First-principles data

HSE run on BaPdZn2Si in I4mm, tetragonal finished: lowest q = 0 optical phonon frequency ν_opt (minus sign if imaginary) = 83.33 cm-1
r²SCAN run on InMnGaF6 in P312 finished: lowest q = 0 optical phonon frequency ν_opt (minus sign if imaginary) = 53.12 cm-1
r²SCAN run on SrMg2TeO6 in R-3, rhombohedral, pressurized to 2.5 GPa finished: lowest q = 0 optical phonon frequency ν_opt (minus sign if imaginary) = 103.4 cm-1, average ε∞ = 3.184, n_avg (long-wavelength limit, mean over directions) = 1.784, double refraction (ne − no) = 0.047
rVV10 run on Sn2Sc2Te5 in P-3m1, trigonal finished: lowest q = 0 optical phonon frequency ν_opt (minus sign if imaginary) = 31.94 cm-1